First-principles data

Formula & Symmetry & Theory & Bulk modulus [GPa] \\
\hline
Ti₃TcO₈ & C222 & r²SCAN & 190 \\
Sr₂SiO₄ & I4/mmm & r²SCAN & 141 \\